DFT results

compound  symmetry  system  method  remark  result
Fr4BiAsP4  Fmm2  -  PET-MAD-S 1.6 (machine-learned potential)  -  volume 41.0 Å³ per atom
CdAlPSe  R3m  lattice parameters set to ZnAlPSe values  DFT-PBEsol  -  calculated smallest direct gap 1.979 eV
MgHfIrIn  F-43m  -  DD-RSH-CAM  -  calculated band gap 0.97 eV
Ti<sub>2</sub>N  Cmcm  -  OFR2  -  density of states within about 0.2 eV of the Fermi level 0.475 states/eV per atom
GdGaO3  R-3c  on the lattice of GdAlO3  PBEsol+SOC  -  net magnetic moment 1.39 μB per atom
TiAuGa  F-43m  -  DFT-HSE06  -  lowest optical phonon at the zone centre (negative if imaginary) 186.1 cm⁻¹
In2Al2AsSb3  Pmm2  on the lattice of In2Ga2AsSb3  evGW0@r2SCAN  -  calculated band gap 1.13 eV
Au<sub>2</sub>HgSiS<sub>2</sub>Se<sub>2</sub>  C2  -  PET-OMAD-S+D3(BJ) (machine-learned potential)  -  formation energy -0.19 eV per atom
ordered Mg<sub>0.5</sub>Hg<sub>0.5</sub>Se  P-4m2  -  DFT-r2SCAN  doubtful: two programs disagree under PBEsol  mean lattice thermal conductivity at 300 K 1.726 W/(m K); lattice thermal conductivity across the c axis at 300 K 1.978 W/(m K); lattice thermal conductivity along the c axis at 300 K 1.222 W/(m K); mean lattice thermal conductivity at 300 K with a single isotope of each element 1.749 W/(m K)
TaW<sub>3</sub>Mo<sub>4</sub>  Pmmm  -  DFT-HSE06  -  density of states within about 0.2 eV of the Fermi level 0.422 states/eV per atom
HfZr3V4Ge4  I4mm  -  PET-OMat-S (machine-learned potential)  -  formation energy -0.66 eV per atom
NaNbS<sub>3</sub>  Amm2  -  DFT-PBEsol  -  lowest optical phonon at the zone centre (negative if imaginary) -41.12 cm⁻¹
ordered GaTe<sub>0.5</sub>Se<sub>0.5</sub>  R3m  -  r2SCAN+D3(BJ)  doubtful  mean electron effective mass 0.14 electron masses
CsNaAg<sub>2</sub>Te<sub>2</sub>  P-3m1  -  DFT (LDA)  -  calculated band gap 0.33 eV
Fr<sub>2</sub>MnI<sub>5</sub>Cl  I4mm  -  DFT-r2SCAN  -  net magnetic moment 0.34 μB per atom
TiWPtAl3  Amm2  -3% uniaxial strain along [010]  AM05  -  density of states within about 0.2 eV of the Fermi level 0.322 states/eV per atom